Calculations on K2ZnSe2 (Ibam) with r2SCAN+rVV10 yield a V/N of 29 A^3/atom. Calculations on AgAuCl4 (C2/c, no. 15) (scheme: MBD-FI, parts: layers) with HSE06+TS (on r2SCAN+D4's structures) yield a HSE06+TS exfoliation energy of 10.8 meV/Å^2. Calculations on the nickel interstitial (Ni_i) in AgPS (Pnma, no. 62) with the study of a defect (r2SCAN, against HSE06's band edges) yield a defect formation energy at mid-gap under the most favorable growth conditions of 1.34 eV and a formation energy of the interstitial with the Fermi level at midgap, referenced to the pure element of 0.21 eV. With r2SCAN+rVV10, we obtain for OsIn32As7P24 (P2) (remark: the magnetic order is undecided) a maximum local magnetic moment of 0.85 μ_B, a μ0M of 0.01 T and a FM stabilisation energy against the most favourable competing order of 0.0 meV per magnetic atom. With r2SCAN, we obtain for the (111) surface plane of Ga4SnS4 (Pa-3, no. 205) a surface energy σ of 0.6 J m⁻². Calculations on PbNi2F9 (P321, no. 150) with r2SCAN yield a Wulff shape flatness of 1, an area-weighted mean surface energy from the Wulff construction of 0.52 J m⁻² and an area fraction of {0001} facets in the Wulff shape of 0.0 %. With LDA, we obtain for hexagonal ZrO (P-62m) a modulus of rigidity (G) of 130 GPa and a Young's modulus of 329 GPa. Calculations on the sulfur interstitial (S_i) in PrMg5 (P6/mmm, no. 191) with r2SCAN (remark: 4f moments left out) yield an interstitial sulfur binding energy of 2.51 eV, an excess volume of the cell with one added S atom over the pristine cell of 12.9 Å3 and a difference in total cell magnetic moment (with minus without one interstitial S atom) of 0.00 μ_B.